Calculated properties

Crystal, Space group, Case, Theory, Remark, Result
LaLuO3, P3m1, -0.8% biaxial strain in the (11-20) plane, DFT-PBEsol, -, conduction-band effective mass 1.07 m_e
MnFe5CoGe, Pm, -, DFT-PBEsol, -, net spin moment 1.76 μB/atom
InSbF6, R-3, on the lattice of InAsF6, rSCAN, -, conduction-band effective mass 0.85 m_e
CsICl6, R-3, -, DFT-PBEsol, doubtful: two programs disagree under PBEsol, reciprocal of the direction-averaged inverse hole effective mass 2.082 m_e
HfZrW2C2N2, C2/m, -, SevenNet-0 (machine-learned potential), -, formation energy per atom -0.57 eV per atom
Zr2TaS5Te, Cm, "biaxial ε∥ = +1%, (001) plane", DFT-r2SCAN, -, density of states within about 0.2 eV of the Fermi energy 0.385 states/eV per atom
H6InGaN2F6, Cm, "biaxial ε∥ = -1%, (001) plane", DFT-PBEsol, -, conduction-band effective mass 0.55 m_e
In3GaAl4SbAs7, Pm, "biaxial ε∥ = +2.4%, (100) plane", r²SCAN0, -, calculated VBM–CBM gap 1.62 eV
C10H8N2O2Se, P-1, -, rVV10, -, volumetric mass density 1.865 g/cm^3; mean nearest-neighbour distance 1.213 angstrom; lattice parameter a 4.539 angstrom; b 6.918 angstrom; unit-cell parameter c 15.47 angstrom; average distance from the Se site to the atoms in its nearest-neighbour shell 1.701 angstrom
LuOs2Ge2, I4/mmm, -, DFT-r2SCAN, -, formation energy per atom -0.37 eV per atom
CrTi5HfN7, R3m, -, BEEF-vdW, -, density of states within about 0.4 eV of the Fermi energy 0.389 states/eV per atom; near-EF spin polarization -5.19 %; maximum local spin moment 2.182 μB
BaSrCdLaTe4, Imma, Imma order with 100% unlike pairs, SevenNet-0 (machine-learned potential), -, volume per atom 36.4 Å³ per atom